Calculated properties

According to harmonic transition-state theory on r²SCAN+rVV10//rev-vdW-DF2, H$_{2}$* → 2 H* on C$_{2}$H$_{5}$-precovered Ru(0001) (5.9 C$_{2}$H$_{5}$/nm²) (surface cell area 1.02 nm²) (remark: the same calculation in rev-vdW-DF2 missed its lab check on clean surfaces' barriers; any barrier to entering the layer is left out; no saddle, as the path falls straight to the products) has a log10 of the reaction probability per collision from the gas (300 °C, if the layer doesn't block it) of 0.0.
At the harmonic transition-state theory on r²SCAN+rVV10//rev-vdW-DF2 level, the cleavage reaction N$_{2}$H$_{4}$(a) → 2 NH$_{2}$(a) on the CO-covered Mo(110) facet (12.5 CO per square nanometre) (surface cell area 1.12 nm²) (remark: the same calculation in rev-vdW-DF2 missed its lab check on clean surfaces' barriers; any barrier to entering the layer is left out) shows a log10 of the reaction probability per collision from the gas (300 °C, if the layer doesn't block it) of -0.2.